When SrZnTe2 in P3m1 is calculated with DFT-r2SCAN, the E_f is -1.11 eV per atom.
When Ba3SrV2W2O12 in R-3 is calculated with r²SCANh, the E_f is -2.89 eV per atom.
When ordered BaSn0.5Ge0.5O3 in R-3m is calculated with DFT-r2SCAN, the E_f is -2.44 eV per atom.
We ran DFT-r2SCAN on KSbO3 in R-3 and found that its E_f is -1.78 eV per atom.
When orthorhombic Y2TiO5 is calculated with DFT-r2SCAN, the E_f is -3.74 eV per atom.
When MgNiZrO4 in P4/nmm is calculated with r²SCAN+U, the E_f is -2.71 eV per atom.
When Cu5RuO4 in Pmmm is calculated with DFT-r2SCAN, the E_f is -0.42 eV per atom.
We ran r²SCAN+U on Sr8V6O19 in C2 and found that its E_f is -2.94 eV per atom.
We ran r²SCAN+U on Sr2TiReO6 in Fm-3m and found that its E_f is -2.94 eV per atom.
When ScTa3 in Pm is calculated with DFT-r2SCAN, the E_f is 0.17 eV per atom.
When Cu2ZrRuO6 in P21 is calculated with DFT-r2SCAN, the E_f is -1.66 eV per atom.
When CsSr4YAs4 in C2/m is calculated with DFT-r2SCAN, the E_f is -1.12 eV per atom.